1. BaCaSbF (P4/nmm): DFT-r2SCAN (remark: doubtful) orientationally averaged effective hole mass (harmonic average) 1.007 m0
2. Li2ThBr2I4 (C2/m): TASK (remark: doubtful) orientationally averaged effective hole mass (harmonic average) 1.713 m0
3. rhombohedral Cd$_4$PbS$_4$Se (R3m): DFT-PBEsol orientationally averaged effective hole mass (harmonic average) 0.821 m0
4. monoclinic Be$_2$Ge$_2$P$_3$Sb (C2): r2SCAN+rVV10+SOC orientationally averaged effective hole mass (harmonic average) 0.201 m0
5. orthorhombic Sc$_4$GaN$_5$ (Immm): OFR2 orientationally averaged effective hole mass (harmonic average) 0.413 m0
6. AuGaSnS4 (I-4): r2SCAN+SOC orientationally averaged effective hole mass (harmonic average) 0.534 m0
7. ordered Rb0.5K1.5TlI3 (C2): DFT (LDA) orientationally averaged effective hole mass (harmonic average) 0.739 m0, formation energy referenced to the Immm phases of K$_2$TlI$_3$ and Rb$_2$TlI$_3$ 0.771 meV atom⁻¹
8. ZnCdAl2I8 (P1): r2SCAN+D3(BJ)-ATM (remark: doubtful) orientationally averaged effective hole mass (harmonic average) 1.849 m0
9. monoclinic Ba$_2$V$_2$O$_7$ (C2/m): DFT-r2SCAN orientationally averaged effective hole mass (harmonic average) 2.863 m0, max. Γ phonon freq. (computed cell) 908.3 1/cm
10. monoclinic Sc$_2$InBN$_4$ (Pm): DFT-r2SCAN orientationally averaged effective hole mass (harmonic average) 0.726 m0
11. LaZrSbO6 (P312): HLE17 (remark: doubtful) orientationally averaged effective hole mass (harmonic average) 3.941 m0
12. trigonal ScGaAlN$_3$ (P3m1): TM orientationally averaged effective hole mass (harmonic average) 0.663 m0
13. rhombohedral GaAl$_4$N$_5$ (R3m): DFT-r2SCAN orientationally averaged effective hole mass (harmonic average) 0.698 m0
14. SrLi2S2 (P-3m1): rev-vdW-DF2 orientationally averaged effective hole mass (harmonic average) 0.645 m0, G$_H$ 32.94 GPa, aggregate Young's modulus Y (VRH) 79.53 GPa, elastic constant C$_{11}$ 83.87 GPa, elastic constant C$_{12}$ 20.51 GPa
15. Tl7InS4 (P3m1): MS2 orientationally averaged effective hole mass (harmonic average) 0.502 m0
16. monoclinic BeZnCd$_4$Te$_6$ (Cm): DFT-PBEsol orientationally averaged effective hole mass (harmonic average) 0.224 m0, G$_H$ 17.88 GPa, aggregate Young's modulus Y (VRH) 47.40 GPa, Poisson's ratio (Voigt–Reuss–Hill average) 0.325, polycrystalline longitudinal sound velocity 3.443 km/s